Computed values

sphalerite (ZnS) | PET-OMat-S (machine-learned potential) | isotropic average of the lattice thermal conductivity tensor at 300 K: 33.25 W m-1 K-1 | mean κ_lat of the monoisotopic crystal at T = 300 K: 37.20 W m-1 K-1; vs experiment: thermal conductivity 27 W/(m K) (m-ZnS grade)
orthorhombic MnTe [Cmc2₁], ε_biax = +1.2% in the (100) plane | PBEsol | highest Γ-point phonon frequency of the simulation cell: 199.1 cm^-1 | maximum spin magnetic moment on a single atom: 4.142 μ_B | strain energy per atom: 1.372 meV/atom | mean in-plane stress σ_∥ (positive = tensile): 0.638 GPa; vs experiment: unstrained MnTe (NiAs type, P63/mmc): ordered moment 5 μB (for Mn)
rhombohedral FeCsF₆ [R3̄m] | PBEsol+SOC | maximum spin magnetic moment on a single atom: 2.285 μ_B | maximum absolute m_orb over all atomic sites: 0.006 μ_B
rhombohedral Cu₃Rb₂KAsP [R3m] | HISS | reciprocal of the direction-averaged inverse hole effective mass: 0.996 m_0 | Hill-averaged shear modulus G_H: 7.62 GPa | Hill Young's modulus E_H: 20.68 GPa | highest Γ-point phonon frequency of the simulation cell: 354.9 cm^-1 | formation energy referenced to the R3̄m phases of KRb₂Cu₃P₂ and KRb₂Cu₃As₂: 0.223 meV/atom | Poisson's ratio (Voigt–Reuss–Hill average): 0.357
trigonal Fe₂Si [P3̄m1], +0.75% shear, axes [0001] and [112̄0] | PBEsol+DMFT | largest persistent d-electron local moment in the paramagnet: 2.296 μ_B | max. d-shell μ_inst: 2.569 μ_B
tetragonal CoNb₂ [I4/mmm] | r2SCAN | average volume per atom: 15.8 Å^3/atom
orthorhombic VTi₂Si₂Ge [Cmmm] | PBEsol | E_f: -0.50 eV/atom
orthorhombic Ga₃Mo₃Nb₃Ti₂Sc [Cmm2] | PET-OMAD-S (machine-learned potential) | incompressibility: 148 GPa
YbPd2Si2 [I4/mmm] | HSE06 | E_f: -0.87 eV/atom
monoclinic In₂Ca₂SrAs₄ [C2/m] | LDA (remark: doubtful: it includes the strain energy of another functional's geometry) | E_f: -0.80 eV/atom
cubic Cu₃Si [Pm3̄m] | vdW-DF-cx | average DOS within approximately ±0.2 eV of the Fermi level: 0.289 states/eV per atom | Fermi velocity averaged over the Fermi surface: 9.699 10⁵ m/s
beta1-Cu3Al [Fm-3m], +1.5% uniaxial strain along [111] | EAM (force field) | average volume per atom: 11.3 Å^3/atom
monoclinic Al₂Na₆AsP₃ [Cm] | HSE06 (remark: doubtful: it includes the strain energy of another functional's geometry) | formation energy referenced to the Ibam phases of Na₃AlAs₂ and Na₃AlP₂: 0.898 meV/atom
tetragonal Cu₂RhMg [I4̄m2] | HSE06 | calculated E_g: 0.00 eV
2H-GaP | PBEsol | E_f: -0.40 eV/atom; vs experiment: GaP (sphalerite, F-43m): formation enthalpy -24.4 kcal/mol, or -0.529 eV/atom (298 K, dissociation pressure)
cubic Lu₂SrO₄ [Fd3̄m] | r2SCAN | average volume per atom: 15.8 Å^3/atom
rhombohedral Ga₄InP₅ [R3m], +2% uniaxial strain parallel to [0001] | SG4 | strain energy per atom: 3.689 meV/atom | uniaxial tensile stress (negative in compression): 2.919 GPa
orthorhombic Ga₂RhIn₃ [Immm], lattice parameters set to Mg₃RhGa₂ values | PBEsol | average DOS within approximately ±0.2 eV of the Fermi level: 0.438 states/eV per atom
orthorhombic Pt₈VNb [Cmmm] | LDA | average DOS within approximately ±0.2 eV of the Fermi level: 1.055 states/eV per atom
Rb2AlH5 [P4/mmm], on the lattice of Cs2AlH5 | LDA | lowest q = 0 optical phonon frequency ν_opt (minus sign if imaginary): 58.39 cm^-1
AlB2-type ScB₂ | r2SCAN+rVV10 | E_f: -0.92 eV/atom; vs experiment: formation enthalpy -307 kJ/mol (AlB2 type, solution calorimetry)
monoclinic SnBa₄SiSe₈ [Pm] | r2SCAN | density: 4.879 g/cm^3 | mean nearest-neighbour distance: 2.649 Å | a-axis lattice constant: 7.212 Å | length of lattice vector b: 7.208 Å | c: 9.172 Å | interaxial angle β in the conventional cell: 108.6 deg
NaLi2WO3F3 [R3] | HSE06 | average volume per atom: 11.4 Å^3/atom
In3Ga5Se5S3 [P3m1], +0.75% biaxial strain in the (0001) plane | B1WC | calculated E_g: 1.43 eV